1. Ag2Pt5 (space group I4/mmm, No. 139): vdW-DF2 (remark: doubtful: it includes the strain energy of another functional's geometry) enthalpy of formation 0.16 eV atom⁻¹